| crystal | space group | method | remark | ΔE<sub>mix</sub> vs. Cmmm KTl<sub>2</sub>F<sub>7</sub> and Cmmm KIn<sub>2</sub>F<sub>7</sub> [meV per atom] |
|---|---|---|---|---|
| InTlKF<sub>7</sub> | Amm2 | r2SCAN meta-GGA | doubtful: the cell and its end members may not have kept one structure | 4.792 |